{"formula": "the aqueous cleavage of the Ge-O bond of Ge(OH)3-OGe(OH)3 (a cluster model of GeO2) by acid hydrolysis with H3O⁺", "case": "2 further explicit waters, etchant at 1 mol/L, associative path", "xc": "ωB97M-V/C-PCM//B3LYP-D4", "remark": "this method missed its lab check; the change with temperature is unreliable; probably too high, as the hydronium must stay beside the bond", "log10 of the per-bond transition state theory rate in s⁻¹ at 80 °C in 1 M etchant": 4.8, "log10 of the per-bond transition state theory rate in s⁻¹ at 160 °C in 1 M etchant": 4.5}
{"formula": "aqueous cleavage of the Si-O bond of SiF3-OAl(OH)3⁻ (a cluster model of a silicate of Al) by water", "case": "3 further explicit waters, in pure water, associative path", "xc": "PBE0-D3(BJ)/SMD//B3LYP-D4", "remark": "this method missed its lab check; the change with temperature is unreliable; the metal has fewer neighbors than in many solids, so may react far more easily than its film; the metal may hold too few waters; forms with a further bridge, which can be much lower, were left out", "decadic logarithm of the Eyring–Polanyi rate per bond in s⁻¹ at 80 °C in neat water": 3.5, "decadic logarithm of the Eyring–Polanyi rate per bond in s⁻¹ at 160 °C in neat water": 3.3}
{"formula": "breaking of the Al-O bond in a cluster model of Al₂O₃, AlF₂(H₂O)-OAl(OH)₂(H₂O), on reaction with HF in the aqueous phase", "case": "3 further explicit waters, etchant at 1 mol/L, a path on which the metal first binds the new group", "xc": "ωB97M-V/C-PCM//B3LYP-D4", "remark": "this method missed its lab check; the change with temperature is unreliable; the metal has fewer neighbors than in many solids, so may react far more easily than its film; the metal may hold too few waters; ωB97M-V's barriers on metals are below measured ones; forms with a further bridge, which can be much lower, were left out", "log10 of the per-bond transition state theory rate in s⁻¹ at 80 °C in 1 M etchant": 8.0}
{"formula": "aqueous-phase scission of the silicon–oxygen bond in Si(OH)F₂-OSiH₃ (a molecular model for SiO₂) by the OH⁻ ion", "case": "2 further explicit waters, etchant at 1 mol/L, associative path", "xc": "ωB97M-V/C-PCM//B3LYP-D4", "remark": "this method missed its lab check; the change with temperature is unreliable", "log10 of the per-bond transition state theory rate in s⁻¹ at 80 °C in 1 M etchant": 4.9}
{"formula": "Sn-O bond breaking in Sn(OH)₃-OGa(OH)₂(H₂O) by aqueous HCl, as a cluster model of an oxide of In, Ga, Zn or Sn (IGZO, ITO and the like)", "case": "3 further explicit waters, etchant at 1 mol/L, its parts already together, a path on which the metal first binds the new group", "xc": "ωB97M-V/C-PCM//B3LYP-D4", "remark": "this method missed its lab check; the change with temperature is unreliable; the metal has fewer neighbors than in many solids, so may react far more easily than its film; the metal may hold too few waters; ωB97M-V's barriers on metals are below measured ones; forms with a further bridge, which can be much lower, were left out", "log10 of the Eyring rate constant per bond (s⁻¹) at 80 °C and 1 M preassociated etchant": 4.6}
{"formula": "the aqueous cleavage of the Si-Ge bond of Si(OH)F2-GeH3 (a cluster model of SiGe) by HF2⁻", "case": "3 further explicit waters, etchant at 1 mol/L, associative path", "xc": "PBE0-D3(BJ)/SMD//B3LYP-D4", "remark": "this method missed its lab check; the change with temperature is unreliable; ωB97M-V's barriers for Ge and SiGe are far above those from measured etch rates", "log10 of the per-bond transition state theory rate in s⁻¹ at 80 °C in 1 M etchant": 5.0}
{"formula": "acidic hydrolytic scission of Si-H in the SiGe cluster model SiH₂(GeH₃)-H by H₃O⁺ in water", "case": "3 further explicit waters, etchant at 1 mol/L, direct path with no adduct", "xc": "DLPNO-CCSD(T)/CBS//B3LYP-D4 plus ωB97M-V/SMD solvation", "remark": "this method missed its lab check; the change with temperature is unreliable; probably too high, as the hydronium must stay beside the bond", "log10 of the per-bond transition state theory rate in s⁻¹ at 80 °C in 1 M etchant": -9.5, "log10 of the per-bond transition state theory rate in s⁻¹ at 160 °C in 1 M etchant": -7.0}
{"formula": "aqueous cleavage of the Si-O bond of Si(OH)3-OB(OH)2 (a cluster model of borosilicate glass) by F⁻ with NH4⁺", "case": "3 further explicit waters, etchant at 1 mol/L, its parts already together, associative path", "xc": "r2SCAN-D4/SMD//B3LYP-D4", "remark": "this method missed its lab check; the change with temperature is unreliable", "log10 of the Eyring rate constant per bond (s⁻¹) at 80 °C and 1 M preassociated etchant": 4.7}
{"formula": "the aqueous cleavage of the Sc-O bond of Sc(OH)2(H2O)-OSi(OH)3 (a cluster model of a silicate of Sc) by HF with H3O⁺", "case": "3 further explicit waters, etchant at 1 mol/L, its parts already together, a path on which the metal first binds the new group", "xc": "r2SCAN-D4/SMD//B3LYP-D4", "remark": "this method missed its lab check; the change with temperature is unreliable; the metal has fewer neighbors than in many solids, so may react far more easily than its film; the metal may hold too few waters; ωB97M-V's barriers on metals are below measured ones; forms with a further bridge, which can be much lower, were left out", "log10 of the Eyring rate constant per bond (s⁻¹) at 80 °C and 1 M preassociated etchant": 5.6}
{"formula": "the aqueous cleavage of the Si-O bond of Si(C6H5)(OH)2-OSiH3 (a cluster model of a low-k film or a silane's monolayer) by HF2⁻", "case": "3 further explicit waters, etchant at 1 mol/L, associative path", "xc": "r2SCAN-D4/SMD//B3LYP-D4", "remark": "this method missed its lab check; the change with temperature is unreliable", "log10 of the per-bond transition state theory rate in s⁻¹ at 80 °C in 1 M etchant": 5.4}
{"formula": "Si-H cleavage by HF₂⁻(aq) in Si(SiH₃)₃-H (cluster model for Si)", "case": "1 further explicit water, etchant at 1 mol/L, associative path", "xc": "PBE0-D3(BJ)/SMD//B3LYP-D4", "remark": "this method missed its lab check; the change with temperature is unreliable; rough, as its top isn't a saddle; with so few waters the barrier may be far off", "log10 of the per-bond transition state theory rate in s⁻¹ at 80 °C in 1 M etchant": -2.7}
{"formula": "the aqueous cleavage of the Si-N bond of Si(OH)3-NHSiH3 (a cluster model of silicon nitride) by OH⁻", "case": "2 further explicit waters, etchant at 1 mol/L, associative path", "xc": "LC-ωPBE-D3(BJ)/SMD//B3LYP-D4", "remark": "this method missed its lab check; the change with temperature is unreliable; ωB97M-V's Si-N barriers are far below those from measured etch rates", "log10 of the per-bond transition state theory rate in s⁻¹ at 80 °C in 1 M etchant": 4.9}
{"formula": "Si–O bond cleavage in Si(OH)₂F-OSi(OH)₃ (a cluster model of SiO₂) by F⁻ in aqueous solution", "case": "no further explicit waters, etchant at 1 mol/L, associative path", "xc": "r2SCAN-D4/SMD//B3LYP-D4", "remark": "this method missed its lab check; the change with temperature is unreliable; with so few waters the barrier may be far off", "log10 of the per-bond transition state theory rate in s⁻¹ at 80 °C in 1 M etchant": 3.3}
{"formula": "Zr-N scission by HCl at an oxidized Zr nitride surface (aqueous, cluster model Zr(OH)₃-NH₂)", "case": "3 further explicit waters, etchant at 1 mol/L, its parts already together, a path on which the metal first binds the new group", "xc": "LC-ωPBE-D3(BJ)/SMD//B3LYP-D4", "remark": "this method missed its lab check; the metal has fewer neighbors than in many solids, so may react far more easily than its film; the metal may hold too few waters; ωB97M-V's barriers on metals are below measured ones", "log10 of the Eyring rate constant per bond (s⁻¹) at 25 °C and 1 M preassociated etchant": 3.3}
{"formula": "Zr–O scission reaction between H₃PO₄ and a water-solvated zirconium silicate cluster (Zr(OSiH₃)₂(OH)-OSiH₃)", "case": "3 further explicit waters, etchant at 1 mol/L, a path on which the metal first binds the new group", "xc": "PBE0-D3(BJ)/SMD//B3LYP-D4", "remark": "this method missed its lab check; the change with temperature is unreliable; the metal has fewer neighbors than in many solids, so may react far more easily than its film; the metal may hold too few waters; ωB97M-V's barriers on metals are below measured ones; forms with a further bridge, which can be much lower, were left out", "log10 of the per-bond transition state theory rate in s⁻¹ at 80 °C in 1 M etchant": 4.1, "log10 of the per-bond transition state theory rate in s⁻¹ at 160 °C in 1 M etchant": 5.8}
{"formula": "the aqueous cleavage of the Si-H bond of SiH(CH3)2-H (a cluster model of hydrogen-rich SiC or SiCO) by F⁻", "case": "3 further explicit waters, etchant at 1 mol/L, associative path", "xc": "LC-ωPBE-D3(BJ)/SMD//B3LYP-D4", "remark": "this method missed its lab check; the change with temperature is unreliable", "log10 of the per-bond transition state theory rate in s⁻¹ at 80 °C in 1 M etchant": -5.1}